Crystal & Space group & Case & Functional & Remark & Result \\
\hline
the 180° domain wall on (010) in polar orthorhombic (Pca21) Hf0.944Si0.056O2 & - & with the tetragonal pattern kept and the polar layers in register, one random arrangement of 216 sites & r²SCAN+rVV10 & - & average bond length of Hf in the domain interior 2.142 Å; average bond length of Si in the domain interior 1.791 Å; mean Hf bond length at the domain wall 2.195 Å \\
Σ9 (221) symmetric tilt grain boundary about the [1$\bar{1}$0] axis in CsCl-type RuAl with Cl in place of Al & - & with 3.75 solute atoms per square nanometre & r²SCAN + Landauer transport & this method missed its lab check on pure metals' clean boundaries; may not be converged & solute-induced increase in specific grain boundary resistance 0.754 fΩ m²; area-normalized resistance 1.60 fΩ m²; R̄ 68.8 %; Landauer–Büttiker conductance per unit area 0.4292 ×10¹⁵ S/m² \\
the reaction CCCCC* → CCCC* + C* on Ir(111) & - & - & rev-vdW-DF2 & this method missed its lab check & E$_{TS}$ − E$_{IS}$, with the adsorbed reactant as initial state 1.28 eV \\
indium gallium zinc oxide & R3m, rhombohedral & substitutional As impurity at the Ga site (As$_{\mathrm{Ga}}$), ordered model, charge q = 0, n$_{def}$ = 1×10²⁰ cm⁻³ & HSE06 (partly with r²SCAN force constants) + T-matrix and Boltzmann transport & the same calculation in r2SCAN missed its lab check; the real, disordered material conducts heat much less well & average phonon-defect relaxation rate 1/τ at 0.5 THz, force-constant change only 0.065 ns⁻¹; average phonon-defect relaxation rate 1/τ at 1 THz, force-constant change only 1.4 ns⁻¹; average phonon-defect relaxation rate 1/τ at 1.5 THz, force-constant change only 15 ns⁻¹; average phonon-defect relaxation rate 1/τ at 2 THz, force-constant change only 160 ns⁻¹; average phonon-defect relaxation rate 1/τ at 3 THz, force-constant change only 60 ns⁻¹; average phonon-defect relaxation rate 1/τ at 4 THz, force-constant change only 65 ns⁻¹ \\
SiFCH$_3$/Mo(110) adsorption system & - & - & rev-vdW-DF2 & this method missed its lab check & formation energy referenced to gas-phase CH$_4$, SiH$_4$, HF and H$_2$ -2.10 eV \\
non-crystalline Si$_3$N$_4$ with 4.3 surface NH$_2$ and 4.3 surface NH per square nanometer & - & reaction N-H* + HfCp(NMe2)3 → N-Hf(C5H5)(NMe2)2* + HNMe2 (HfCp(NMe2)3 = (cyclopentadienyl)tris(dimethylamido)hafnium) at a full inhibitor layer of benzenethiol (bound by PhSH + NH2* → C6H5S* + NH3; 3.4 per nm²), 1.16 nm² supercell, gas pressure 10 Pa & transition-state theory on optB88-vdW//r²SCAN+rVV10 & not checked against measurements; from a constrained structure, not a true saddle; its edge-sharing tetrahedra may be unusually reactive; one patch of a glass that a learned potential made; the final products' energy is unknown; the slab has a lower form; with estimated vibrations & lg(r$_{net}$ / s⁻¹) per site, competing pathways excluded, T = 150 °C -80.0; lg(r$_{net}$ / s⁻¹) per site, competing pathways excluded, T = 250 °C -65.6; lg(r$_{net}$ / s⁻¹) per site, competing pathways excluded, T = 350 °C -55.7 \\
unsupported (111) nanosheet comprising 5 cationic layers of orthorhombic Pca21-ZrO$_2$ & - & peroxide-type oxygen adsorption on both sides, 1 O per side per 46 Å² cell, polar c-axis & r²SCAN+rVV10 & not checked against measurements; it may have no barrier to the lower form; only metastable; the k-mesh can miss a band edge & ionization energy (IE) of the surface toward which the polarization points 5.10 eV; E$_{vac}$ − E$_{VBM}$ at the negative polar surface 6.97 eV; EA (positive polar face) 3.13 eV; electron affinity of the negative polar surface 4.99 eV; theoretical energy gap (counting any surface states) 1.97 eV \\
reactant complex of the gas-phase reaction MoOF4 + cyclo[NHSiH2NHSiH2] → MoO(cyclo[NSiH2NHSiH2])F3 + HF & - & singlet; second reactant: a molecular model of a silazane ring of two Si; surface modeled: silicon nitride & ωB97X-D3(BJ) & - & H-F internuclear distance for the bond formed in going from reactants to products 2.41 Å; Mayer bond order of the new H–F bond made by the reaction 0.00 \\
amorphous Al2O3 with 7.2 OH per nm² & - & surface Al atom (bonded to 5 O, and to F of the adsorbate; 1.9 Å below the adsorbate-free surface's top heavy atom) beside intact adsorbed XeF2, coverage 0.90 per nm² & HSE06 ΔSCF on r²SCAN+rVV10 geometries & its lab check passed, but had no case like this; one small patch, and a learned potential made the glass; the surface is metastable, as it has a lower form; its calibration, in a metal, may not carry over; at best metastable, as a reacted form is lower & Al 2p3/2 XPS binding energy referred to the vacuum level of the surface before adsorption and calibrated to a single measured peak 80.06 eV \\
hcp Ru(11$\bar{2}$0) with 7.5 × 10¹⁴ H atoms/cm², randomly deposited and annealed & - & ensemble average over 2 supercells, each 80 Å² in surface area & r²SCAN & - & mean interatomic distance of bonded Ru–H pairs linking added atoms and substrate 1.87 Å \\
free-standing (010) slab of monoclinic (P21/c) Hf$_{0.5}$Zr$_{0.5}$O$_2$ with 6 cation layers & - & Hf and Zr alternating plane by plane, 2 surface O swapped one-for-one for NH on each side of a cell of area 27 Å² & r²SCAN+rVV10 & not checked against measurements & average nearest-neighbour bond length in cation plane 1 counted inwards from the surface (mean of upper and lower faces) 2.116 Å; average nearest-neighbour bond length in cation plane 2 counted inwards from the surface (mean of upper and lower faces) 2.151 Å; average nearest-neighbour bond length in cation plane 3 counted inwards from the surface (mean of upper and lower faces) 2.129 Å \\
reaction hfac* + O* → CF3C(O)CC(CF3)O* + OH* on Rh(111) & - & hfac: hexafluoroacetylacetonate & RPBE//rev-vdW-DF2 & - & barrier height from the separately adsorbed reactants 1.03 eV \\
reaction W((CH3)3CN)2(N(CH3)2)* → W((CH3)3CN)(N(CH3)2)* + (CH3)3CN* on W(110) & - & - & harmonic transition-state theory on optB88-vdW//rev-vdW-DF2 & the same calculation in rev-vdW-DF2 missed its lab check on barriers & log10 of the forward rate coefficient in s⁻¹ at 200 °C 1.4; log10 of the forward rate coefficient in s⁻¹ at 300 °C 3.3; log10 of the forward rate coefficient in s⁻¹ at 400 °C 4.7; 300 °C reverse rate constant per site at unit coverages, log10(k/s⁻¹) -8.0 \\
a-InZnO (In:Zn = 1:3) & - & O atom (neighbours Zn at 1.94 Å (which has 3 O), Zn at 2.07 Å (4 O), In at 2.12 Å (5 O), In at 2.22 Å (6 O); 2.93 Å from the defect) at an O vacancy (charge +1; the missing O was bonded to 1 In and 3 Zn; nearest metals Zn at 1.8 Å, Zn at 2.0 Å, Zn at 2.4 Å, In at 2.6 Å and Zn at 3.1 Å) & r²SCAN & not checked against measurements; a learned potential made the glass; it may ionize in a larger cell; this form is never the stable one in HSE06 & isotropic ¹⁷O hyperfine constant a$_{iso}$ -43.0 MHz; ¹⁷O hyperfine principal value (smallest in magnitude) -36.7 MHz; principal ¹⁷O hyperfine coupling constant of intermediate magnitude -37.0 MHz; ¹⁷O hyperfine tensor eigenvalue of greatest magnitude -55.5 MHz \\
a-InGaZnO (In:Ga:Zn = 2:1:2) & - & Zn atom (bonded to 4 O; 2.72 Å from the defect) at interstitial H (charge -1; as a hydroxyl; nearest metals In at 2.6 Å, In at 2.6 Å, Zn at 2.7 Å, Zn at 2.8 Å and Zn at 3.0 Å) & LAK on r²SCAN geometries & such values missed their lab check; a learned potential made the glass; it may ionize in a larger cell; metals trap two of the electrons, and in HSE06 such forms are almost never as stable as charge +1; includes a lasting rearrangement of the glass & ⁶⁷Zn quadrupole coupling constant (C_Q) -23.8 MHz \\
m-hafnium oxide & - & substitutional C impurity at the Hf site (C$_{\mathrm{Hf}}$), charge state -4, off-site C (interstitial–vacancy-like), free-carrier scattering neglected, defect concentration 1×10²⁰ cm⁻³, 300 K, RTA & HSE06 (partly with r²SCAN force constants) + T-matrix and Boltzmann transport & the same calculation in r2SCAN missed its lab check on dopants that give free carriers; the defect's scattering is probably a little low; the host's anharmonic force constants fit less well than usual & frequency below which phonons carry 50% of the heat 2.0 THz; mean free path below which phonons carry 50% of the heat 29 nm \\
α-cristobalite SiO2(101) with 4.9 F per nm² & - & etch step (*O)3SiF + COF2(g) → (*O)2SiF2 + *OCOF (COF2 breaking the Si-O back bond), 1.63 nm² cell & HSE06-D3(BJ)//r²SCAN+rVV10 & not checked against measurements & ΔE$_{ads}$ prior to reaction (< 0 when bound) -0.24 eV; product energy relative to the separated reactants 0.35 eV; reaction energy from separated reactants to product at the most favorable site found 0.31 eV \\
gaseous Ge(NH2)2 & - & - & PBE0-D3(BJ) & - & r(Ge-N) between the central atom and the ligand 1.824 Å; intrinsic atomic orbital (IAO) charge of the central Ge atom 0.62 e; Bader partial charge on the Ge centre 1.12 e \\
anatase TiO$_2$ supercell of 16 formula units with 1 Ti replaced by Ba and 1 O vacancy & - & lowest-energy configuration found, relaxed to zero stress, space group P1, parent anatase axes with a ≤ b, single domain at 0 K and constant strain & r²SCAN+rVV10 with PBEsol's Born charges and ε∞ & this method missed its lab check; the anatase cell is partly reconstructed; functionals disagree on whether it's polar; the cell is polar, so this may be a frozen ferroelectric's response & ⟨ε$_s$⟩ 50.4; static dielectric constant along a 74.2; static relative permittivity along the b axis 50.3; static permittivity ε$_c$ 26.6 \\
gallium arsenide & F$\bar{4}$3m, cubic & Bi substituting for As at the (110) antiphase boundary, after shear displacement parallel to the boundary plane, starting from the ideal structure, defect charge q = 0 & PBEsol on rescaled r²SCAN geometries (VASP) & not checked against measurements; the reference site may not be converged & E$_{seg}$ at the site nearest the fault plane, negative for binding -0.237 eV \\
Zn interstitial in hydrogenated amorphous silicon nitride (a-SiN:H, 20 at.% H) & - & defect charge 0, ensemble average over cells & r²SCAN & not checked against measurements; the glass is a bond-switching model; a lower path may be missing; the guest binds to a flaw of the glass in some cells & barrier to diffuse 10 Å from its lowest-energy site 2.34 eV \\
cobalt & Fm$\bar{3}$m, cubic & freestanding [100]-oriented nanowire, 0.48 nm in diameter,, 6 atoms per unit cell & GGA-PBEsol & - & g(E$_F$), electronic density of states per atom at the Fermi level 1.18 states/(eV atom) \\
Cl-terminated Si(100)-(2×1), one Cl per dimer atom & - & etch step (*Si)2GeCl2 → the surface without it + GeCl2(g) (GeCl2 leaving; once the site has reacted with 1 Cl2; Ge in place of the reacting Si atom), 1.18 nm² surface cell & transition-state theory on RPBE//r²SCAN+rVV10 & r2SCAN+rVV10 missed its lab check on barriers; includes the strain of a crowded layer & base-10 logarithm of the rate constant over the barrier, in s⁻¹, at 25 °C 1.2; base-10 logarithm of the rate constant over the barrier, in s⁻¹, at 250 °C 6.3; base-10 logarithm of the rate constant over the barrier, in s⁻¹, at 600 °C 9.1 \\
a-InGaZnO (In:Ga:Zn = 1:1:2) & - & Zn atom (bonded to 3 O; to 4 O without the defect; 1.66 Å from the defect) at an O vacancy (charge 0; the missing O was bonded to 2 In and 2 Zn; nearest metals Zn at 1.7 Å, In at 1.7 Å, In at 2.3 Å, Zn at 3.0 Å and Ga at 3.5 Å) & r²SCAN & not checked against measurements; a learned potential made the glass; the structure isn't a minimum in HSE06; with the core hole its sign may differ & Zn 1s binding energy shift in the initial-state approximation, relative to the Zn mean in the pristine film 0.21 eV; ΔE$_B$(Zn 1s, initial state) with respect to the same site in the defect-free cell 0.81 eV \\